## Hf1 I2 N2 Zr1 [R3m]
optB88-vdW results
effective mass of electrons: 0.93 m₀